DFT-PBEsol predicts that Pt3AlAgO8 [R3m, rhombohedral] (+1% biaxial strain in the (0001) plane) has an E_strain of 2.023 meV atom⁻¹ and a mean in-plane stress σ∥ (positive = tensile) of 2.971 GPa.

DFT (LDA) gives Pb2ZrTiO6 [P4mm] (-1.2% biaxial strain in the (001) plane) an E_strain of 2.395 meV atom⁻¹ and a mean in-plane stress σ∥ (positive = tensile) of -2.289 GPa.

PET-OMAD-S (machine-learned potential) gives NiTi [P4/nmm, tetragonal] (+1% biaxial strain in the (001) plane) an E_strain of 1.701 meV atom⁻¹ and a mean in-plane stress σ∥ (positive = tensile) of 2.058 GPa.

DFT-PBE predicts that Zn3MgS2Se2 [P3m1, trigonal] (-0.75% uniaxial strain along [0001]) has an E_strain of 0.370 meV atom⁻¹ and an applied uniaxial stress (σ > 0 for tension) of -0.703 GPa.